Computed values

Crystal	Symmetry	System	Theory	Remark	Minimum optical phonon frequency ω_min at the Γ point (imaginary modes negative) [1/cm]
ordered In0.5Al0.5N	P3m1	uniaxially strained by +0.75% along [0001]	GGA-PBEsol	-	142.6
TiAgGa2	Fm-3m	-	GGA-PBE	-	123.8
W3H8	Cmmm	-	PET-OMAD-S (machine-learned potential)	-	-910.0
La2Au4CdGe	R-3m	-	SevenNet-l3i5 (machine-learned potential)	doubtful: it relaxed to a cell whose proportions differ from the given one's by over 8%	34.59
Cs4InVP4	I222	-	GGA-PBE	-	29.67
Sn2GeSi	P3m1	at 4.5 GPa	PET-OMat-S (machine-learned potential)	-	33.36
VPb3	Pm-3n	-	SevenNet-l3i5 (machine-learned potential)	-	-32.54
LiYTe2	R-3m	-	GGA-PBEsol	-	93.41
K2PdC2	P-3m1	uniaxially strained by +1.2% along [0001]	vdW-DF-cx	-	54.84
gray elemental selenium	-	-	r²SCAN	-	92.82
Ge2SbGaSe5	P3m1	-	DFT-LDA	-	-27.45
ZrTaNbVC4	R3m	-	PET-OMat-S (machine-learned potential)	-	98.84
KBaSnNbO6	F-43m	-	MACE-MPA-0 (machine-learned potential)	-	111.3
LaLi2In	Fm-3m	2 GPa	PET-OMat-S (machine-learned potential)	-	102.8
Al7GaP4As4	Pmm2	-	GFN1-xTB (tight binding)	-	68.56
tetragonal zirconium(IV) oxide	-	uniaxially strained by +2.4% along [001]	rigid-ion Morse (force field)	doubtful: this method may have relaxed the cell to another structure than the given one	410.9